DFT results

Cs<sub>4</sub>NBr (space group #215) / revPBE / elastic stiffness c11: 5.47 GPa / elastic stiffness c12: 5.55 GPa / elastic stiffness c44: -19.42 GPa